When the (001) surface of GeSiO4 [P-421m] (5.6 Å film) is calculated with hybrid DFT (HSE06), the electron affinity is 4.66 eV.

When Al3As2Sb (100) [Imm2] (10.3 Å film) is calculated with TPSS, the electron affinity is 4.51 eV.